Computed values

[RPBE ΔSCF on r²SCAN+rVV10 geometries] bare (111)-oriented rhodium surface, surface Rh atom (bonded to 9 Rh, and to N of the adsorbate; 0.1 Å above the adsorbate-free surface's top heavy atom) beside intact adsorbed NH3, coverage 1.01 per nm²: core-level Rh 3d5/2 binding energy (from the Fermi level, calibrated to one measured line) = 307.14 eV, core-level Rh 3d5/2 binding-energy shift (relative to the substrate's own line) = -0.08 eV